Computed values

Calculations on Hf2MoPd [P4/mmm] with HISS (remark: without LO-TO splitting) yield a top optical phonon of 219 cm⁻¹.
With GW (G0W0 from r²SCAN), we obtain for ordered Sc0.5Al0.5N [No. 156] (under uniaxial strain of -1.5% in the [11-20] direction) a calculated smallest direct gap of 4.636 eV.
With PBEsol, we obtain for SrCu2Ge [No. 166] an elastic constant C13 of 20.20 GPa, an elastic constant C33 of 91.97 GPa, an elastic constant C44 of 15.87 GPa, a Drude plasma energy (mean over directions) of 5.043 eV, a Drude plasma energy (in the basal plane) of 5.654 eV and a Drude plasma energy (along c) of 3.513 eV.
Calculations on Ti2PtCuAl4 [Amm2] with PBEsol yield a resistivity at 300 K of 72.9 μΩ cm.
Calculations on TaTi2W3C3 [No. 156] with PBEsol (remark: without LO-TO splitting) yield a top optical phonon of 697 cm⁻¹.
Calculations on TlGaSSe [No. 186] with r²SCAN+D3(BJ)-ATM yield a volume of 25.9 Å³ per atom.
Calculations on ordered Sc0.5In0.5N [No. 160] with PBEsol (remark: doubtful) yield a hole mass (harmonic mean over directions) of 0.934 m_e.
With AM05+SOC, we obtain for TeSe3 [R-3c] (remark: doubtful) a density of states within about 0.2 eV of the Fermi level of 0.524 states/eV per atom.